When Si5C [I-4m2, No. 119] (+1.5% equibiaxial strain in (001)) is calculated with r2SCAN, the V/N is 17 Å³ per atom.
When MoAs [Cmcm, No. 63] is calculated with r2SCAN, the V/N is 17 Å³ per atom.
We ran MACE-MPA-0 (machine-learned potential) on Ti3Ir2NiGa3 [P-62m, No. 189] and found that its V/N is 15 Å³ per atom.
We ran r2SCAN+rVV10 on Cu2AlSi [Fm-3m, No. 225] and found that its V/N is 13 Å³ per atom.
When TaNbW2C3 [R3m, No. 160] is calculated with r2SCAN, the V/N is 12 Å³ per atom.
We ran r2SCAN on TiFeNiAl [F-43m, No. 216] (+3% equibiaxial strain in (001)) and found that its V/N is 13 Å³ per atom.
We ran PBEsol on Y2ScCu3O6 [C2/m, No. 12] (remark: doubtful: it relaxed to a cell whose proportions differ from the given one's by over 8%) and found that its V/N is 14 Å³ per atom.
We ran vdW-DF2 on GeSi4C4Sn [I-4, No. 82] (uniaxial strain ∥ [001]: +1.5%) and found that its V/N is 14 Å³ per atom.